Crystal & Space group & Case & Method & Remark & Result \\
\hline
gaseous SiMe3(NCO) & - & name: (isocyanato)trimethylsilane & CCSD(T)//ωB97X-D3(BJ) & not checked against measurements; the ion is at best metastable; a dipole-bound anion wouldn't show in this basis & adiabatic electron affinity -0.59 eV \\
EtSH adsorbed on Si(100)-(2×1), with one OH and one H on each dimer, and every OH on the same side of the row & - & coverage 0.85 per nm², intact & RPA@PBEsol//r2SCAN+rVV10 & not checked against measurements & adsorption energy (negative if bound) -0.40 eV \\
α-cristobalite SiO2(101) with 4.9 single silanols per nm² & - & Br atom (bonded to Al) of intact adsorbed AlBr3, coverage 0.61 per nm² & HSE06 ΔSCF on r2SCAN+rVV10 geometries & not checked against measurements & core-level Br 3d5/2 binding-energy shift (relative to Br bonded to Al in gaseous AlBr3) -1.54 eV \\
the aqueous equilibrium [MoCl(H2O)5]²⁺ ⇌ [MoCl(OH)(H2O)4]⁺ + H⁺ & - & - & ωB97M-V/SMD//B3LYP-D4 with 12 explicit outer waters & this method missed its lab check; the method's mean absolute error on like measurements is 1.6 log units & pKa at 25 °C 5.0; standard Gibbs energy of reaction at 25 °C 28.4 kJ/mol \\
beta-silicon nitride & - & Pt_i defect, net spin 1 μB at charge +1 and 0 μB at charge 0 & DD-r2SCAN & the carrier changes its orbital on the way; one vibration describes it poorly; such barriers missed their lab check, and real ones can be far lower & Marcus capture barrier (hole capture at charge 0) 0.29 eV \\
V2AlC & P63/mmc & Co migration by the interstitial mechanism & r2SCAN & not checked against measurements & migration barrier (within the (001) plane) 0.42 eV; upper bound on the migration barrier (in all three dimensions) 5.10 eV; solution energy at the highest saddle (against bulk Co) 2.75 eV \\
ZrO2 on Al2O3 (both amorphous) & - & O atom (bonded to 3 Al at 1.77 to 2.04 Å and 1 Zr at 2.76 Å; 2.4 Å from the defect's centre; 1.6 Å into the amorphous Al2O3 from the interface) at an O vacancy (charge +2; 0.3 Å into the amorphous Al2O3 from the interface) in a stack & PBEsol ΔSCF on HSE06 geometries & atoms' shifts narrowly missed their lab check; one small model of the interface; includes a wider rearrangement of the stack; atoms move off their sites; the defect has rebonded away from its first site; includes this model's interface dipole & final-state (screening) part of the O 1s shift (relative to the mean line inside the amorphous ZrO2 without the defect) 0.89 eV \\
polar Pca2₁ phase of ZrO2 with 6.25 cat.% Ge & - & (111) film at 0% biaxial strain, one quasi-random Zr30Ge2O64 cell, uniform polarization reversal with oxygen crossing the cation planes, through Pbcm & HSE06 on r2SCAN+rVV10 geometries & - & calculated band gap (at the transition state) 5.11 eV \\
2H-aluminum nitride & - & N_Al defect, charge +3, spin 1/2, about Cs symmetry, nucleus: Al with 4 N at 1.86 to 1.89 Å, 1.88 Å from the atom with the most spin, mean of 2 alike & PBEsol on HSE06 geometries & the isotropic part lacks core polarization & isotropic ²⁷Al hyperfine coupling a -26.1 MHz; axial ²⁷Al hyperfine coupling b (A∥ = a + 2b) 1.05 MHz \\
aqueous-phase Si–C scission by OH⁻ in the Si(OH)3-CH2Si(OH)3 cluster model of SiC or SiCO & - & 3 further explicit waters, etchant at 1 mol/L, associative path & ωB97M-V/SMD//B3LYP-D4 & this method missed its lab check & gas-phase electronic part of the Gibbs energy barrier at 25 °C 85.1 kJ/mol; continuum solvation part of the Gibbs energy barrier at 25 °C 14.8 kJ/mol; zero-point part of the Gibbs energy barrier at 25 °C -2.5 kJ/mol; thermal enthalpy part of the Gibbs energy barrier at 25 °C -0.1 kJ/mol; entropic (-TΔS) part of the Gibbs energy barrier at 25 °C 0.2 kJ/mol \\
indium zinc oxide (amorphous, 1 In per 1 Zn) & - & random O atom, defect-free & LAK with a full core hole on r2SCAN geometries & such values missed their lab check; a learned potential made the glass & centroid of the O K-edge absorption (over 528 to 548 eV, with 1 eV broadening, calibrated to ZnO's measured peak, mean over the 10 sites where it's bonded to 2 In and 2 Zn) 538.42 eV; centroid of the O K-edge absorption (over 528 to 548 eV, with 1 eV broadening, calibrated to ZnO's measured peak, mean over the 9 sites where it's bonded to 3 In and 1 Zn) 538.21 eV; centroid of the O K-edge absorption (over 528 to 548 eV, with 1 eV broadening, calibrated to ZnO's measured peak, mean over the 4 sites where it's bonded to 4 In) 538.09 eV; centroid of the O K-edge absorption (over 528 to 548 eV, with 1 eV broadening, calibrated to ZnO's measured peak, mean over the 4 sites where it's bonded to 1 In and 3 Zn) 538.33 eV \\
cesium graphite & P6/mmm & r2SCAN structure & HSE06 + Boltzmann transport with a constant mean free path & the same calculation in r2SCAN missed its lab check; so anisotropic that a polycrystal's value can lie far from the mean & apparent carrier density from the size of the mean Hall coefficient at 295 K 2.00 ×10²² cm⁻³; Hall mobility at 295 K per nm of mean free path 1.36 cm²/(V s) \\
amorphous 3:1:1 indium-gallium-zinc oxide & - & O atom (neighbours In at 2.01 Å (which has 5 O), In at 2.08 Å (6 O), In at 2.16 Å (5 O); 2.69 Å from the defect) at an O vacancy (charge +2; the missing O was bonded to 2 In and 2 Zn; nearest metals Zn at 2.2 Å, In at 2.4 Å, In at 2.5 Å, Zn at 2.7 Å and Ga at 3.4 Å) & r2SCAN & not checked against measurements; a learned potential made the glass; without the cell's charged background, about 0.2 eV higher per unit of positive charge; with the core hole its sign may differ & initial-state O 1s binding-energy shift (relative to its element's mean in the defect-free film) -0.22 eV; initial-state O 1s binding-energy shift (relative to the same atom without the defect) 0.61 eV \\
amorphous 1:1:2 indium-gallium-zinc oxide & - & O atom (bonded to 1 Ga and 2 Zn; 3.10 Å from the defect) at an O vacancy (charge +2; the missing O was bonded to 1 In, 1 Ga and 2 Zn; nearest metals Zn at 1.7 Å, In at 2.3 Å, Ga at 2.5 Å, Zn at 3.1 Å and Zn at 3.3 Å) & r2SCAN & such values missed their lab check; a learned potential made the glass; includes a lasting rearrangement of the glass & quadrupole coupling C_Q of ¹⁷O 6.09 MHz; field-gradient asymmetry η 0.24 \\
amorphous In-Ga-Zn oxide (In:Ga:Zn = 1:3:2) & - & Ga atom (with a share of the trapped electrons; neighbours O at 1.90, 1.92 and 1.93 Å; nearest metal Ga at 2.57 Å; 1.55 Å from the defect) at an O vacancy (charge 0; the missing O was bonded to 2 Ga and 1 Zn; nearest metals Ga at 1.5 Å, Ga at 1.8 Å, Zn at 2.7 Å, Ga at 3.4 Å and Zn at 3.5 Å) & HSE06 on r2SCAN geometries & such values missed their lab check; a learned potential made the glass & quadrupole coupling C_Q of ⁷¹Ga -15.9 MHz; field-gradient asymmetry η 0.47 \\
the gas-phase reaction InCl3(OMe2) → InCl3 + Me2O & - & - & r2SCAN-D4//PBE0-D3(BJ) & this method missed its lab check & bond dissociation enthalpy at 298 K 97.1 kJ/mol \\
iridium & Fm-3m & in shear on (111) along [11-2], other stresses relaxed & PBEsol & past the first instability in r2SCAN & true shear stress (at 12.2% shear strain) 19.7 GPa; true shear stress (at 14% shear strain) 20.5 GPa; true shear stress (at 15.3% shear strain) 20.7 GPa; true shear stress (at 17.5% shear strain) 20.2 GPa; true shear stress (at 21% shear strain) 16.1 GPa \\
Ge substituting for one Mo atom at a depth of 4.6 Å in Mo(100) & - & - & rev-vdW-DF2 & - & height of Ge above the clean surface's top atoms -4.59 Å; displacement of Ge from the lattice site 0.00 Å; distance from Ge to the nearest Mo 2.74 Å; Bader charge of Ge -0.46 e; largest displacement of a host atom 0.06 Å \\
wurtzite GaN with Ca on 12.5% of the cation sites and Ti on 12.5% of the cation sites & - & stress-free, one quasi-random Ga36Ca6Ti6N48 cell & r2SCAN & not checked against measurements & lattice constant a 3.280 Å; lattice constant c 5.232 Å \\
NF3 adsorbed at the fluorinated (0001) face of α-Al2O3, 15.3 bridging F per square nanometre & - & coverage 0.73 per nm², intact & r2SCAN+rVV10 & - & deformation energy of the surface 0.00 eV; deformation energy of the adsorbate 0.00 eV; interaction energy of the deformed adsorbate and surface -0.19 eV; nonlocal dispersion term of the adsorption energy -0.14 eV; zero-point energy change on adsorption 0.01 eV; highest harmonic wavenumber of the adsorbate 1044 cm-1 \\
initially bare monoclinic ZrO2(-111), after replacing 0.8 O per nm² by S & - & 1.33 nm² cell & RPBE//r2SCAN+rVV10 & - & shift of the vacuum level from the unmodified surface (against the potential deep in the slab) 0.27 eV \\
rhodium silicide & Pnma & Va_Rh[0] defect, removed Rh referred to the pure element & RPBE on rescaled r2SCAN geometries & not checked against measurements & formation energy 2.73 eV \\
the reaction SiH3* → SiH2* + H* on Ru/Si-terminated CsCl-type RuSi(110) & - & - & RPBE//rev-vdW-DF2 & not checked against measurements & reaction energy (each species adsorbed separately) 0.33 eV \\
IGZO & P2/m & Si_Ga-Va_In pair, Ga and Zn ordered in rows, charge -1, spin 1/2, on the In site with 6 O at a mean 2.19 Å, about C1 symmetry, nucleus: Si with 4 O at 1.62 to 1.68 Å, part of the defect, 3.82 Å from the atom with the most spin & DD-PBE0 on HSE06 geometries & - & net spin on the atom (in its Voronoi cell) 0.000 electrons \\
titanium mononitride & Fm$\bar{3}$m & nitrogen-site gold, rich limits set by the pure elements or spontaneous vacancies, ignoring other compounds & RPBE on r2SCAN geometries & not checked against measurements & solution energy (Ti-rich, Au from bulk Au) 5.24 eV; solution energy (N-rich, Au from bulk Au) 7.01 eV \\
gas-phase dissociative electron attachment e⁻ + PhNHMe → C7H8N (SMILES C[N]c1ccccc1) + H⁻ & - & parent molecule: N-methylaniline & r2SCAN-D4//ωB97X-D3(BJ) & not checked against measurements & thermochemical threshold energy at 0 K 2.88 eV \\
amorphous TiO2 with 4.1 OH/nm² & - & reaction [C6H5N]H* + Ru(EtCp)2 → [C6H5N]Ru(EtCp)* + EtCpH (Ru(EtCp)2 = bis(ethylcyclopentadienyl)ruthenium) at a full inhibitor layer of aniline (bound by aniline + OH* → C6H6N* + H2O; 2.7 per nm²), 1.46 nm² cell, gas at 10 Pa & transition-state theory on r2SCAN+rVV10 & not checked against measurements; an unconfirmed saddle; one patch of a glass that a learned potential made; with estimated vibrations & Arrhenius activation energy of the reaction from the adsorbed state (250 °C) 2.42 eV; log10 of the prefactor of the reaction from the adsorbed state in s⁻¹ (250 °C) 12.7; log10 of the rate constant of the reaction from the adsorbed state in s⁻¹ (250 °C) -10.6; log10 of the reverse rate constant in s⁻¹ (250 °C) 5.1; log10 of the reaction probability per collision (250 °C) -19.3 \\
cluster of 4 W atoms on the bare monoclinic HfO2(-111) surface & - & lowest form found, unreacted with the surface & HSE06+D3(BJ)//r2SCAN+rVV10 & the same calculation in r2SCAN+rVV10 missed its lab check; rests on an intact structure that is metastable against reacting with the surface & binding energy per atom against isolated adatoms (positive if bound) 2.79 eV; energy to split into adsorbed clusters of 2 and 2 atoms 4.99 eV \\
NiSi2 & Fm-3m & free-standing 1.97 nm diameter [110] nanowire, 89 atoms per repeat, as Ni30Si59 & RPBE on rescaled r2SCAN geometries & not checked against measurements & excess energy over the bulk crystal (0 K, surplus atoms referred to Ni metal) 0.189 eV/atom; excess energy per nominal surface area (0 K, surplus atoms referred to Ni metal) 1.11 J/m² \\
aqueous-phase ligand exchange between [VO(OH)3] and C2H5NO2 yielding [VO2(C2H4NO2)(H2O)] + H2O & - & ligand, in any protonation state: glycinate & r2SCAN-D4/SMD//B3LYP-D4 with 12 explicit outer waters & not checked against measurements, and ωB97M-V/SMD's mean absolute error on binding constants is 1.8 log units & log10 of the equilibrium constant at 25 °C -1.5 \\
LaOsSi3 & I4mm & r2SCAN structure & r2SCAN with spin–orbit coupling + Boltzmann transport with a constant mean free path & the same calculation in r2SCAN missed its lab check & ordinary weak-field Hall coefficient at 295 K (negative if electron-like) (field along a) 1.51 ×10⁻¹⁰ m³/C; ordinary weak-field Hall coefficient at 295 K (negative if electron-like) (field along c) 1.46 ×10⁻¹⁰ m³/C; ordinary weak-field Hall coefficient at 295 K (negative if electron-like) (averaged over directions) 1.49 ×10⁻¹⁰ m³/C \\
indium zinc oxide (amorphous, 1 In per 3 Zn) & - & O atom (bonded to 3 Zn; 3.74 Å from the defect) at an O vacancy (charge +2; the missing O was bonded to 1 In and 3 Zn; nearest metals Zn at 1.9 Å, In at 2.6 Å, Zn at 2.7 Å, Zn at 2.7 Å and Zn at 3.1 Å) & LAK on r2SCAN geometries & such values missed their lab check; a learned potential made the glass & quadrupole coupling C_Q of ¹⁷O 3.58 MHz \\